* interfacial N dangling bond backed by two Si and one Al, with H added, in Si3N4 on the polar faces of Al0.25Ga0.75N, 1.1 Å into the amorphous Si3N4 from interface 1, the metal face, (0001), of Al0.25Ga0.75N against Si3N4: r²SCAN (remark: one site in one model; shallow levels aren't counted; a lower structure may be missing) lowest-energy charge state over the entire Al0.25Ga0.75N bandgap 0.00 e